We ran PBE on NiSnNb2O8 (space group C2/m) (with the lattice vectors of NiSnV2O8) and found that its magnetization M is 0.17 μB/atom.
We ran revTPSS on ZnMnTe2 (space group Pmmm) (+2.25% equibiaxial strain in (010), other strain components zero) and found that its magnetization M is 0.00 μB/atom.
When CrMn3Zn4 (space group P4/mmm) is calculated with r2SCAN (remark: not the ground state), the magnetization M is 1.71 μB/atom.
When IrRh2Co9 (space group P-62m) is calculated with LDA, the magnetization M is 1.28 μB/atom.
Measurements on Ni (fcc, Fm-3m) find a saturation moment per atom of 0.6 μB. We ran LDA on Ni (space group P6_3/mmc) (P63/mmc starting geometry) and found that its magnetization M is 0.59 μB/atom.
When Bi2RuVO6 (space group P4/mmm) is calculated with PBEsol+U+D3(BJ) (remark: doubtful), the magnetization M is 0.07 μB/atom.
When HoP (space group Fm-3m) is calculated with PBE (remark: not the ground state), the magnetization M is 1.95 μB/atom.
We ran SCAN on VHf (space group Pm-3m) (remark: not the ground state) and found that its magnetization M is 1.42 μB/atom.